{"compound": "Sc₄Zn", "space_group": "I4/mmm", "method": "rev-vdW-DF2", "D(E) averaged from about 0.2 eV below to about 0.2 eV above EF [states/eV per atom]": 1.498}
{"compound": "(110)-oriented HfTaAg surface", "space_group": "P4/nmm", "system": "14.4 Å thick film", "method": "r2SCAN", "D(E) averaged from about 0.2 eV below to about 0.2 eV above EF [states/eV per atom]": 0.838}
{"compound": "(110)-oriented Pd₂AuCu₃ surface", "space_group": "P4/mmm", "system": "8.6 Å thick film", "method": "HSE06", "D(E) averaged from about 0.2 eV below to about 0.2 eV above EF [states/eV per atom]": 0.164}
{"compound": "(101̄0)-oriented ZrPd₂Sb surface", "space_group": "P6₃/mmc", "system": "3.8 Å thick film", "method": "r2SCAN", "D(E) averaged from about 0.2 eV below to about 0.2 eV above EF [states/eV per atom]": 0.699}
{"compound": "Ta₄Co₅", "system": "thin film exposing the (100) face, around 12 Å thick, {110} surface in the parent cubic setting", "method": "rev-vdW-DF2", "D(E) averaged from about 0.2 eV below to about 0.2 eV above EF [states/eV per atom]": 0.989}
{"compound": "L12 TaIr3", "space_group": "Pm-3m", "method": "LDA", "D(E) averaged from about 0.2 eV below to about 0.2 eV above EF [states/eV per atom]": 0.388, "average Fermi velocity [10⁵ m/s]": 5.970}
{"compound": "CuInSn", "space_group": "R-3m", "system": "(11-20) surface, 8.9 Å film", "method": "HSE06", "D(E) averaged from about 0.2 eV below to about 0.2 eV above EF [states/eV per atom]": 0.276}
{"compound": "CaAuZn₃", "space_group": "I4mm", "method": "HSE06", "D(E) averaged from about 0.2 eV below to about 0.2 eV above EF [states/eV per atom]": 0.394}
{"compound": "(100)-oriented BaPtGe₃ surface", "space_group": "I4mm", "system": "6.8 Å thick film", "method": "BEEF-vdW", "remark": "doubtful", "D(E) averaged from about 0.2 eV below to about 0.2 eV above EF [states/eV per atom]": 0.488}
{"compound": "(001)-oriented Sc₄In₂O surface", "space_group": "I4/mmm", "system": "15.1 Å thick film", "method": "v2-sregTM", "D(E) averaged from about 0.2 eV below to about 0.2 eV above EF [states/eV per atom]": 0.542}
{"compound": "MgRu₂Al₃", "system": "thin film exposing the (110) face, slab thickness of about 9 Å, indexed in the ordered cell, Al atoms nearest the surface replaced with In", "method": "r2SCAN", "remark": "doubtful", "D(E) averaged from about 0.2 eV below to about 0.2 eV above EF [states/eV per atom]": 0.585}
{"compound": "(110)-oriented Pt₂Au surface", "space_group": "I4/mmm", "system": "7.9 Å thick film", "method": "HSE06", "D(E) averaged from about 0.2 eV below to about 0.2 eV above EF [states/eV per atom]": 0.662}
{"compound": "(100)-oriented Sc₃Pd₇ surface", "space_group": "C2/m", "system": "14.1 Å thick film", "method": "HSE06", "D(E) averaged from about 0.2 eV below to about 0.2 eV above EF [states/eV per atom]": 0.321}
{"compound": "Mg3Zn2In", "space_group": "P4/mmm", "system": "(110) surface, 9.2 Å film", "method": "HSE06", "remark": "doubtful", "D(E) averaged from about 0.2 eV below to about 0.2 eV above EF [states/eV per atom]": 0.412}
{"compound": "(100)-oriented Pt₄Cu₃Al surface", "space_group": "C2/m", "system": "7.9 Å thick film", "method": "HSE06", "remark": "doubtful", "D(E) averaged from about 0.2 eV below to about 0.2 eV above EF [states/eV per atom]": 0.416}
{"compound": "(100)-oriented Sc₅In₂Al surface", "space_group": "I4/mmm", "system": "6.7 Å thick film", "method": "r2SCAN+D3(BJ)-ATM", "D(E) averaged from about 0.2 eV below to about 0.2 eV above EF [states/eV per atom]": 1.357}